[transition-state theory on r2SCAN+rVV10] clean a-HfO2 surface, reaction O-[C3H9Si]* + Hf(NMe2)4 → O-Hf(NMe2)3* + [C3H9Si]NMe2 (Hf(NMe2)4 = tetrakis(dimethylamido)hafnium) at a full inhibitor layer of (dimethylamino)trimethylsilane (bound by SiMe3(NMe2) → SiC3H9* + C2H6N*; 0.8 per nm²), supercell area 1.19 nm², p_gas = 10 Pa (remark: not checked against measurements; one patch of a glass that a learned potential made; with estimated vibrations): log10(r_net / s⁻¹) per site at 150 °C, competing reactions neglected = -3.6, log10(r_net / s⁻¹) per site at 250 °C, competing reactions neglected = -3.1, log10(r_net / s⁻¹) per site at 350 °C, competing reactions neglected = -4.0
[transition-state theory on optB88-vdW//r2SCAN+rVV10] pristine TiN(100), reaction C2H5S2* → C2H4 + HS* + S* at a full inhibitor layer of 1,2-ethanedithiol (bound by ethanedithiol → C2H5S2* + ½ H2; 3.4 per nm²), 1.78 nm² periodic slab model (remark: r2SCAN+rVV10 missed its lab check on layers' densities and losses; a structure isn't fully relaxed; faster ways of decomposing weren't searched; other bonds change too; the product can fall back, so it assumes a further step that takes 1 s; the products may lie far above their lowest places; the reference surface relaxed to a lower form; with estimated vibrations): log10(r_net / s⁻¹) per site at 150 °C, competing reactions neglected = -3.3, log10(r_net / s⁻¹) per site at 250 °C, competing reactions neglected = -1.5, log10(r_net / s⁻¹) per site at 350 °C, competing reactions neglected = -1.1, log10(r_net / s⁻¹) per site at 450 °C, competing reactions neglected = -0.8
[transition-state theory on optB88-vdW//r2SCAN+rVV10] amorphous Al2O3 with 7.2 OH per nm², reaction O-H* + GaCl3 → O-GaCl2* + HCl, 1.11 nm² cell, gas at 10 Pa (remark: r2SCAN+rVV10 missed its lab check on sticking probabilities; includes a surface proton's move; one patch of a glass that a learned potential made; other bonds change too; the saddle covers only part of the step; the slab has a lower form): log10(r_net / s⁻¹) per site at 150 °C, competing reactions neglected = -2.0, log10(r_net / s⁻¹) per site at 250 °C, competing reactions neglected = 0.7, log10(r_net / s⁻¹) per site at 350 °C, competing reactions neglected = 2.5, log10(r_net / s⁻¹) per site at 450 °C, competing reactions neglected = 3.5
[transition-state theory on rev-vdW-DF2//r2SCAN+rVV10] clean (0001) facet of Ru, reaction RuO4 → RuO3* + O* at a full inhibitor layer of 1-hexyne (bound by BuCCH → C6H9* + ½ H2; 6.3 per nm²), less one molecule per cell,, supercell area 1.57 nm², p_gas = 10 Pa (remark: not checked against measurements; a structure isn't fully relaxed; from a constrained structure, not a true saddle; the adsorbed precursor is ionized, so this holds only at about one per cell; the inhibitors move aside, over an unknown barrier; the top may be a constrained point on the way into the layer; with estimated vibrations): log10(r_net / s⁻¹) per site at 150 °C, competing reactions neglected = 2.3, log10(r_net / s⁻¹) per site at 250 °C, competing reactions neglected = 1.9, log10(r_net / s⁻¹) per site at 350 °C, competing reactions neglected = 1.4
[transition-state theory on HSE06-D3(BJ)//r2SCAN+rVV10] amorphous SiO2 with 4.1 OH/nm², reaction O-[C10H23Si]* + MoCl5 → O-MoCl4* + [C10H23Si]Cl at a full inhibitor layer of (dimethylamino)dimethyl(octyl)silane (bound by SiMe2(nOct)(NMe2) + H* → SiC10H23* + C2H7N; 2.8 per nm²), less one molecule per cell,, supercell area 1.45 nm², p_gas = 10 Pa (remark: not checked against measurements; one patch of a glass that a learned potential made; the reference layer relaxed to a lower form; the slab has a lower form; with estimated vibrations): log10(r_net / s⁻¹) per site at 250 °C, competing reactions neglected = -24.0, log10(r_net / s⁻¹) per site at 400 °C, competing reactions neglected = -19.1, log10(r_net / s⁻¹) per site at 550 °C, competing reactions neglected = -16.0
[transition-state theory on optB88-vdW//r2SCAN+rVV10] clean (111) facet of Cu, reaction Ru(EtCp)2 → C14H17Ru* + H* (by C-H scission; Ru(EtCp)2 = bis(ethylcyclopentadienyl)ruthenium) at a full inhibitor layer of (dimethylamino)dimethyl(octyl)silane (bound by SiMe2(nOct)(NMe2) → SiC12H28N* + ½ H2; 1.3 per nm²), less one molecule per cell,, supercell area 1.48 nm², p_gas = 10 Pa (remark: not checked against measurements; assumes that the H is carried off; with estimated vibrations): log10(r_net / s⁻¹) per site at 150 °C, competing reactions neglected = -4.3, log10(r_net / s⁻¹) per site at 250 °C, competing reactions neglected = -1.2, log10(r_net / s⁻¹) per site at 350 °C, competing reactions neglected = -0.8
[transition-state theory on r2SCAN+rVV10] clean (111) facet of Pt, reaction C4H7O* → C3H7* + CO* at a full inhibitor layer of butanal (bound by butanal → C4H7O* + ½ H2; 5.4 per nm²), 1.67 nm² periodic slab model (remark: this method missed its lab check on layers' densities and losses; other bonds change too; the loss may only thin the layer; the product can fall back, so it assumes a further step that takes 1 s; the products may lie far above their lowest places; the reference surface relaxed to a lower form; with estimated vibrations): log10(r_net / s⁻¹) per site at 150 °C, competing reactions neglected = -5.8, log10(r_net / s⁻¹) per site at 250 °C, competing reactions neglected = -2.1, log10(r_net / s⁻¹) per site at 350 °C, competing reactions neglected = 0.3, log10(r_net / s⁻¹) per site at 450 °C, competing reactions neglected = 1.2
[transition-state theory on optB88-vdW//r2SCAN+rVV10] clean (110) facet of W, reaction [C6H6N]* + AlCl3 → Cl* + [C6H6N]AlCl2* at a full inhibitor layer of aniline (bound by aniline → C6H6N* + ½ H2; 2.7 per nm²), supercell area 1.48 nm², p_gas = 10 Pa (remark: not checked against measurements; the product can fall back, so it assumes a further step that takes 1 s; with estimated vibrations): log10(r_net / s⁻¹) per site at 150 °C, competing reactions neglected = -5.3, log10(r_net / s⁻¹) per site at 250 °C, competing reactions neglected = -4.3, log10(r_net / s⁻¹) per site at 350 °C, competing reactions neglected = -3.6